The reaction O-W(NtBu)2(NMe2)* + H2O → O-W(NtBu)(NHtBu)(NMe2)(OH)* (addition across a double bond; following O-H* + W(NtBu)2(NMe2)2 → O-W(NtBu)2(NMe2)* + HNMe2; the grafted W is bonded to one O of the surface) on α-cristobalite SiO2(101) with 4.9 single silanols per nm² (1.63 nm² cell) was studied in transition-state theory on RPBE//r2SCAN+rVV10 (remark: not checked against measurements), where its log10 of the barrier-crossing rate in s⁻¹ per vacant site from the gas phase at 100 °C and 1 Torr equals -4.9, its log10 of the barrier-crossing rate in s⁻¹ per vacant site from the gas phase at 200 °C and 1 Torr equals -3.5, its log10 of the barrier-crossing rate in s⁻¹ per vacant site from the gas phase at 300 °C and 1 Torr equals -2.6, its log10 of the barrier-crossing rate in s⁻¹ per vacant site from the gas phase at 400 °C and 1 Torr equals -1.9, its lg(k/s⁻¹) for passage over the barrier from the adsorbed state at 100 °C equals 2.7 and its lg(k/s⁻¹) for passage over the barrier from the adsorbed state at 200 °C equals 4.7.